r2SCAN meta-GGA predicts that Hg1 Mn1 Se1 Te1 in P3m1, trigonal (remark: not the ground state) has a ρ of 6.280 g/cm³, a nearest-neighbor distance averaged over all atoms of 2.660 Å, a lattice constant a of 4.429 Å, a length of lattice vector c of 14.38 Å and an average Mn-site bond length (4 nearest neighbors) of 2.668 Å. HSE06 hybrid DFT predicts that Ce1 Hg2 Sr1 in P4/mmm, tetragonal has a N(E) within ~0.4 eV of E_F of 0.543 states/eV per atom, a near-E_F spin polarization of 1.09 % and a largest atomic spin magnetic moment of 1.017 Bohr magnetons. EAM (force field) predicts that Al4 Cu1 W1 in I4/mmm, tetragonal (remark: without LO-TO splitting) has a highest optical phonon frequency at Γ of 298 cm^-1. BEEF-vdW predicts that Nb2RuCu in Fm-3m has a lowest zone-center optical phonon frequency (negative if imaginary) of 60.86 cm^-1. DFT (PBEsol) gives Ba1 Li2 O4 Ti1 in I-42m, tetragonal a formation energy from the elements of -2.7 eV atom⁻¹. PBEsol+DMFT predicts that Na2Ti2O5 in C2/m has a calculated energy band gap of 4.5 eV. r2SCAN meta-GGA predicts that Cd1 Mg1 S1 Se1 in P3m1, trigonal has a lattice constant a of 4.173 Å, a length of lattice vector c of 6.816 Å, a ρ of 4.003 g/cm³, a nearest-neighbor distance averaged over all atoms of 2.531 Å, a minimum distance from Mg to its nearest neighbors of 2.498 Å and a longest Mg–neighbour distance in the first coordination sphere of 2.579 Å. DD-RSH-CAM gives Al1 Ga1 In2 Te4 in Cm, monoclinic a calculated energy band gap of 0.9 eV.